Computed values

formula  symmetry  system  functional  remark  result
CuAuLi8  I41/a  -1% biaxial strain in the (001) plane  optPBE-vdW  -  density of states within about 0.4 eV of the Fermi energy 0.370 states/eV per atom
TaMoCN  P3m1, trigonal  -  DFT-PBEsol  -  density of states within about 0.4 eV of the Fermi energy 0.393 states/eV per atom
CaLa3Ni2Si2  P1, triclinic  -  DFT (r2SCAN)  -  density of states within about 0.4 eV of the Fermi energy 0.673 states/eV per atom
W3NbS6Te2  Imm2  on the lattice of W3VS6Te2  rVV10  -  density of states within about 0.4 eV of the Fermi energy 0.327 states/eV per atom
WV3O8  Cmmm, orthorhombic  +1% (001) biaxial strain  DFT-PBEsol  -  density of states within about 0.4 eV of the Fermi energy 0.503 states/eV per atom; spin polarization near the Fermi level 49.29 %; maximum local spin moment 1.339 μ_B; strain energy E_s 2.419 meV atom⁻¹; average in-plane normal stress (+ tensile, − compressive) 4.141 GPa
Cu3AgPb2Te6  P1  +1.5% uniaxial strain along [001]  DFT (LDA)  -  density of states within about 0.4 eV of the Fermi energy 0.535 states/eV per atom
Pd6CuAuIn2  P-1, triclinic  (001) in-plane biaxial strain of +1.6%, no out-of-plane cell relaxation  DFT (r2SCAN)  -  density of states within about 0.4 eV of the Fermi energy 0.392 states/eV per atom; strain energy E_s 8.651 meV atom⁻¹; average in-plane normal stress (+ tensile, − compressive) 5.207 GPa
Ag8Al2P  C2/m, monoclinic  -  MS1  -  density of states within about 0.4 eV of the Fermi energy 0.305 states/eV per atom
Pd3Pt2Ni3  R3m, rhombohedral  magnetic ordering: ferromagnetic  DFT (LDA)  -  density of states within about 0.4 eV of the Fermi energy 1.549 states/eV per atom; spin polarization near the Fermi level -38.81 %; maximum local spin moment 0.787 μ_B
In6N2P3Sb  Pm  -  DFT (LDA)  -  density of states within about 0.4 eV of the Fermi energy 0.113 states/eV per atom
RuIr3Ni4Ge4  P3m1  -  DFT-PBEsol  -  density of states within about 0.4 eV of the Fermi energy 0.665 states/eV per atom
Nb2Re2Se5Te3  P3m1, trigonal  -  GAM  -  density of states within about 0.4 eV of the Fermi energy 0.732 states/eV per atom; spin polarization near the Fermi level 10.70 %
LaCo12  I4/mmm, tetragonal  -  DFT-PBEsol  -  density of states within about 0.4 eV of the Fermi energy 1.242 states/eV per atom; spin polarization near the Fermi level -65.55 %; maximum local spin moment 1.664 μ_B
HfZrMo6N8  Fmmm, orthorhombic  -  MS2  -  density of states within about 0.4 eV of the Fermi energy 0.520 states/eV per atom
Au8In2Bi  P-1, triclinic  -  hybrid DFT (HSE06)  -  density of states within about 0.4 eV of the Fermi energy 0.250 states/eV per atom
Nb3HfO8  Pmmm, orthorhombic  -  DFT (LDA)  -  density of states within about 0.4 eV of the Fermi energy 0.466 states/eV per atom
Fe3Co6Ni2Pd4  P1, triclinic  -  DFT (r2SCAN)  -  density of states within about 0.4 eV of the Fermi energy 0.982 states/eV per atom; spin polarization near the Fermi level -73.43 %; maximum local spin moment 2.926 μ_B
CuTiN2  Pnma, orthorhombic  -  SG4  -  density of states within about 0.4 eV of the Fermi energy 0.292 states/eV per atom
AgAu7CuSn2  Cm  -2.25% uniaxial strain along [100]  r2SCAN+SOC  -  density of states within about 0.4 eV of the Fermi energy 0.306 states/eV per atom
Co3PtPd  R3m  spins ferromagnetic  DFT (r2SCAN)  -  density of states within about 0.4 eV of the Fermi energy 0.902 states/eV per atom; spin polarization near the Fermi level -67.41 %; maximum local spin moment 2.094 μ_B
Ru4Fe2NiAl7  C2/m, monoclinic  -  DFT (r2SCAN)  -  density of states within about 0.4 eV of the Fermi energy 0.418 states/eV per atom; spin polarization near the Fermi level -48.30 %; maximum local spin moment 1.936 μ_B
HgVS2  Pmc21  spins alternating (100) planes  HISS  -  density of states within about 0.4 eV of the Fermi energy 0.133 states/eV per atom; maximum local spin moment 1.466 μ_B
NiGaSe2  Pmm2  -  DFT (r2SCAN)  -  density of states within about 0.4 eV of the Fermi energy 0.628 states/eV per atom; energy relative to the ordered I-42d structure -6.571 meV atom⁻¹
Ru2Ag2Co  R3m, rhombohedral  parallel (FM) spin order  WC  -  density of states within about 0.4 eV of the Fermi energy 0.936 states/eV per atom; spin polarization near the Fermi level -19.49 %; maximum local spin moment 1.638 μ_B
BaMgZnGa2  F222  -  vdW-DF2  -  density of states within about 0.4 eV of the Fermi energy 0.478 states/eV per atom
Ca2LaAg2Ga7  R-3m, rhombohedral  -  AM05  -  density of states within about 0.4 eV of the Fermi energy 0.378 states/eV per atom
Ni4Au2CuAgPb8  C2/m, monoclinic  -  DFT (r2SCAN)  -  density of states within about 0.4 eV of the Fermi energy 0.543 states/eV per atom
CaCu2O3  Pmmn, orthorhombic  -3% uniaxial deformation along [100]  optB88-vdW  doubtful: it relaxed to a cell whose proportions differ from the given one's by over 8%  density of states within about 0.4 eV of the Fermi energy 0.298 states/eV per atom; strain energy E_s 5.237 meV atom⁻¹; applied uniaxial stress (σ > 0 for tension) -4.489 GPa
PtV2SnS8  P2/m, monoclinic  -  rVV10+SOC  -  density of states within about 0.4 eV of the Fermi energy 0.539 states/eV per atom; maximum local spin moment 1.153 μ_B; maximum absolute local orbital moment 0.037 μ_B
ScIn2S4  Imma, orthorhombic  sheared by +1.5% between the [100] and [001] axes  DFT (r2SCAN)  -  density of states within about 0.4 eV of the Fermi energy 0.400 states/eV per atom; strain energy E_s 0.460 meV atom⁻¹; σ_shear 0.419 GPa
La4Ni4Ge2AsP  Imm2  +2.4% uniaxial strain along [010]  DFT (LDA)  -  density of states within about 0.4 eV of the Fermi energy 0.752 states/eV per atom
Ge7Si4C3  R3m, rhombohedral  -  DFT (r2SCAN)  -  density of states within about 0.4 eV of the Fermi energy 0.077 states/eV per atom